Calculated properties

PBE0-D3(BJ)/SMD//B3LYP-D4 predicts that ring SiF₂O(SiH₂O) (cluster model of strained SiO₂), Si-O bond of SiF₂-O, hydrolysis in water assisted by H₃PO₄ (associative attack at 1 molar etchant, with 3 more water molecules included explicitly) (remark: this method missed its lab check; no saddle was found, so a constrained structure stands in for it; in ωB97M-V/SMD it lies below a neighboring minimum, so is no barrier from that side) has a ΔG_TS1 relative to the sum of the isolated reactants (Si–O bond making, T = 25 °C) of 25.8 kJ/mol. RPBE at r2SCAN's lattice gives the phosphorus–nitrogen complex (P_Si–Nᵢ) in 4H-carborundum in #186 (4H, q = +1, C1 defect symmetry) a nitrogen–carbon bond distance in the defect center of 1.367 Å and an interatomic distance d_P–C from the defect P, averaged over 3 adjacent C atoms of 1.778 Å. r²SCAN gives cobalt diffusing interstitially in moly disilicide in #139 (remark: not checked against measurements) a barrier to migration parallel to the (001) plane of 3.46 eV and an upper bound on the migration barrier for three-dimensional diffusion of 3.72 eV. HSE06 on r2SCAN geometries predicts that a Zn atom (bonded to 3 O; 3.89 Å from the defect) at an O vacancy (charge 0; the missing O was bonded to 2 In and 1 Zn; nearest metals Zn at 1.6 Å, In at 1.7 Å, In at 1.8 Å, In at 3.3 Å and Zn at 3.6 Å) in amorphous oxide of In and Zn in the atomic ratio 1:2 (remark: such values missed their lab check; a learned potential made the glass) has a ⁶⁷Zn quadrupole coupling C_Q (eQV_zz/h) of 52.0 MHz. LAK on r2SCAN geometries predicts that an O atom (bonded to 2 Ga and 1 Zn; 2.64 Å from the defect) at interstitial H (charge -1; as a hydroxyl; nearest metals Ga at 2.4 Å, Ga at 2.4 Å, Ga at 2.6 Å, Ga at 2.9 Å and Ga at 3.0 Å) in amorphous oxide of Ga and Zn in the atomic ratio 2:1 (remark: such values missed their lab check; a learned potential made the glass; metals trap two of the electrons; includes a lasting rearrangement of the glass) has a ¹⁷O NMR quadrupolar coupling parameter C_Q of 4.37 MHz. r2SCAN on HSE06 geometries gives the sulfur–vacancy complex (SN–VN) in gallium(III) nitride (charge +1, spin 1/2, about C1 symmetry, nucleus: Ga with 4 N at 1.94 to 1.95 Å, 5.46 Å from the atom with the most spin) a nuclear quadrupole coupling constant (NQCC) of gallium-69 of 2.95 MHz and a local spin population from Voronoi analysis of 0.006 electrons. optB88-vdW//rev-vdW-DF2 predicts that atomic N coadsorbed with 4.9 preadsorbed C₂H₅ per nm² on Ru(0001) (periodic surface cell of 1.02 square nanometres) (remark: the same calculation in rev-vdW-DF2 missed its lab check on clean surfaces; the layer has a lower arrangement that the search missed; the search may have missed a lower arrangement of the layer) has an E_f (vs. NH₃(g), H₂(g)) of -0.33 eV and an adsorption energy difference from the bare surface (positive if weaker) of 0.05 eV. LDA gives cation-codoped polar orthorhombic ZrO₂ containing Si (3.12% of cation sites) and Ce (3.12% of cation sites) (zero stress, single Zr₃₀SiCeO₆₄ SQS cell, homogeneous polarization switching with polar and spacer layers interchanged) (remark: the same calculation in r2SCAN+rVV10 missed its lab check; real films switch at far lower fields) an intrinsic coercive field from the maximum slope of the switching path, forward of 7.4 MV/cm and a homogeneous-switching coercive field from the path's steepest slope, backward of 8.1 MV/cm. ωB97M-V/SMD//B3LYP-D4 predicts that the fourth transition state in the aqueous cleavage of the Si-N bond of Si(NHSiH3)2(NH2)-NHSiH3 (a cluster model of silicon nitride) by HF2⁻ with NH4⁺ (3 further explicit waters, etchant at 1 mol/L, its parts already together, associative path; at this point: Si-N breaks) has a Si(central)–N(leaving) Wiberg index of 0.15, a charge of the central Si in Knizia's intrinsic atomic orbital scheme of 1.80 e and an IAO atomic charge on the departing N atom of -1.00 e. optB88-vdW on rev-vdW-DF2 geometries predicts that an ordered monolayer of C6H6O (R-OH → RO* + H*, R = phenyl, H* on a surface anion) on bare β-Ga2O3(010) (1.46 molecules per nm², 1 per cell) (remark: this kind of calculation missed its lab check; such changes were mostly too negative; includes a rearrangement of the surface) has a coating-induced work function change Δφ from the vacuum level shift under flat-band conditions of -0.18 eV. optB88-vdW//rev-vdW-DF2 gives SiH₃Cl* scission to SiH₂Cl* + H* on Si-terminated IrSi (011) (axis convention b < a < c) precovered by 8.9 Cl nm⁻² (periodic surface cell of 1.57 square nanometres) (remark: the same calculation in rev-vdW-DF2 missed its lab check on clean surfaces' barriers; the saddle has no imaginary mode on a rigid slab; DFT didn't follow the whole path) a forward activation barrier from the adsorbed reactant of 0.54 eV and a ΔE_a,app (covered − clean), with gas-phase reference states of 0.58 eV. r2SCAN ΔSCF on r2SCAN+rVV10 geometries gives a Si atom (in BrSi; bonded to Br, and to 4 Mo of the surface) of reacted SiBr4 (split into BrSi (on Mo) and 3 × Br (on Mo)) on clean Mo(110) surface (coverage 0.89 × 10¹⁴ cm⁻²) (remark: not checked against measurements; other products may be lower) an E_B(Si 2p3/2) + Φ(adsorbate-free surface) − E_B(Si 2p3/2 of Si bonded to 4 Br in gas-phase SiBr₄) of -5.99 eV, a silicon 2p3/2 chemical shift (initial-state part, relative to silicon bonded to 4 Br in SiBr₄ vapour, after adding the work function of the surface without adsorbates) of -2.94 eV and a final-state (FS) term of the Si 2p3/2 CLS (ref. Si bound to 4 Br in SiBr₄ gas, adsorbate-free surface WF added) of -3.05 eV. r2SCAN ΔSCF on r2SCAN+rVV10 geometries gives a Zn atom (in C2H5Zn; bonded to C, and to 4 Cu of the surface) of the adsorbed product of the step ZnEt2 → ZnEt* + Et* on clean Cu(100) surface (coverage 0.99 × 10¹⁴ cm⁻²) (remark: not checked against measurements; the product may have lower forms) a work-function-corrected Zn 2p3/2 core-level shift relative to Zn bonded to 2 C in gaseous ZnEt2 (adsorbate-free surface Φ added) of -2.70 eV, an initial-state part of the Zn 2p3/2 shift (relative to Zn bonded to 2 C in gaseous ZnEt2, after adding the adsorbate-free surface's work function) of 0.57 eV and a final-state (screening) part of the Zn 2p3/2 shift (relative to Zn bonded to 2 C in gaseous ZnEt2, after adding the adsorbate-free surface's work function) of -3.27 eV. rev-vdW-DF2 predicts that AlH(CH3)2I adsorbed on Al/Cu-terminated θ-CuAl2(101) (remark: a bond is so stretched that an adsorbate may be little more than its pieces; some starts fell apart, so it may be short-lived) has an Al–C bond distance in the adsorbate of 1.97 Å and an Al–I bond distance in the adsorbate of 3.04 Å. HSE06 ΔSCF gives an Al atom (bonded to 4 O at 1.72 to 2.08 Å; 1.8 Å from the defect's centre; 1.6 Å into the amorphous Al2O3 from the interface) at an O vacancy (charge 0; 2.0 Å into the amorphous Al2O3 from the interface) in a stack of a-ZrO₂ on a-Al₂O₃ (remark: atoms' shifts narrowly missed their lab check; one small model of the interface; the frozen core made Al's shifts 12% off in test molecules) an Al 2p CLS vs. mean BE inside defect-free a-Al₂O₃ of -1.16 eV. PBEsol + non-self-consistent spin-orbit coupling on rescaled r2SCAN geometries gives a free-standing 1.91 nm thick (001) film of RhSi in Pnma (24 atomic layers, both faces Si-terminated and cut 0.93 Å above the next Rh layer, 300 K, current along [010]) (remark: not checked against measurements) a G_ball/W of 9.79 G₀/nm, a ballistic electrical conductance divided by cross-section area of 0.398 ×10¹⁵ S/m², a ballistic conductance per unit area relative to bulk of 1.06 and an electrical conductivity normalized to the bulk value for the same constant relaxation time of 0.980. r2SCAN+rVV10 predicts that a free-standing (001) film of 6 cation layers cut from θ (C2/m) Al2O3 (indexed on a 11.8 × 2.9 × 5.6 Å cell, 2×1 cell, with 5 H2O taken up on each face per 34 Å² cell) (remark: not checked against measurements; some molecules are loosely bound and turn easily; sensitive to the arrangement of H) has an ionization potential change ΔI compared with the bare slab (bulk valence band top to vacuum level, both faces averaged) of -3.70 eV. r²SCAN gives an O atom (bonded to 1 Ga and 2 Zn; 3.81 Å from the defect) at an O vacancy with one H 3.9 Å away (charge -1; as H on metal; the missing O was bonded to 3 Ga; the metals nearest to the vacant site are Ga at 1.3 Å, Ga at 1.5 Å, Zn at 1.8 Å, Zn at 3.2 Å and Zn at 3.3 Å) in amorphous Ga-Zn oxide (Ga:Zn = 1:1) (remark: not checked against measurements; a learned potential made the glass; metals trap two of the electrons; without the cell's charged background, about 0.2 eV higher per unit of positive charge; with the core hole its sign may differ) an initial-state oxygen 1s core-electron binding energy minus its mean value in the film without defects of -0.65 eV and an initial-state O 1s core-level binding energy shift relative to the same atom in the defect-free structure of 0.09 eV. r²SCAN predicts that a Ga atom (bonded to 4 O; 3.31 Å from the defect) at an O vacancy holding two H (charge 0; as two H on metals; the missing O was bonded to 2 Ga and 1 Zn; nearest metals Ga at 1.7 Å, Ga at 1.9 Å, Zn at 2.0 Å, Ga at 3.0 Å and Ga at 3.2 Å) in amorphous Ga-Zn oxide (Ga:Zn = 5:1) (remark: not checked against measurements; a learned potential made the glass; with the core hole its sign may differ) has an initial-state gallium 1s core-electron binding energy minus its mean value in the film without defects of 0.01 eV and an initial-state Ga 1s core-level binding energy shift relative to the same atom in the defect-free structure of -0.14 eV. PBEsol ΔSCF on HSE06 geometries gives an O atom (bonded to 2 Hf at 2.06 to 2.36 Å and 2 Zr at 2.14 to 2.28 Å; 2.4 Å from the defect's centre; 5.4 Å into the orthorhombic Hf0.5Zr0.5O2 from the interface) at an O vacancy (charge +1; spin moment 1 μB; 4.5 Å into the orthorhombic Hf0.5Zr0.5O2 from the interface) in a stack of o-Hf₀.₅Zr₀.₅O₂(100) on a-SiO₂ (remark: atoms' shifts narrowly missed their lab check; one small model of the interface; the alloy is an ordered stand-in) an initial-state term of the O 1s binding-energy shift relative to the average line in the orthorhombic Hf₀.₅Zr₀.₅O₂ without the defect of 0.46 eV and an O 1s ΔBE, final-state part (ref. mean line inside defect-free o-Hf₀.₅Zr₀.₅O₂) of -0.09 eV. CCSD(T) with measured sublimation enthalpies gives the reaction Ir(C2H4)2(acac)(g) → Ir(s) + C2H4(g) + 5/2 C2H2(g) + 2 CO(g) + 3 H2(g) (acac: acetylacetonate) a 298 K reaction enthalpy of 6.79 eV. r²SCAN predicts that titanium diffusing interstitially in dinickel silicide in #62 (c > a > b) (remark: not checked against measurements; the whole cell distorts, so it may depend on the cell's size) has a diffusion barrier along [010] of 1.45 eV, a migration energy for three-dimensional diffusion of 1.97 eV and a solution energy at the highest saddle point, relative to bulk Ti of 4.34 eV. HSE predicts that the zirconium–oxygen complex (Zr_Hf–Oᵢ) in monoclinic hafnium dioxide in #14 (charge -1, spin 1/2, about C1 symmetry, nucleus: Hf with 8 O at 2.05 to 2.32 Å, 2.18 Å from the atom with the most spin) (remark: this charge is never the stable one; the isotropic part lacks core polarization) has an isotropic hyperfine coupling constant of ¹⁷⁷Hf of -21.3 MHz and an axial part (A∥ − A_iso)/2 of the ¹⁷⁷Hf hyperfine tensor of -0.68 MHz. r2SCAN+rVV10 predicts that Au/Ag(111) (single adatom, 1.5% biaxial tensile strain) (remark: this method missed its lab check on metal adatoms) has an adatom adsorption energy E_ads (gas-phase atom as zero, negative if bound) of -3.159 eV.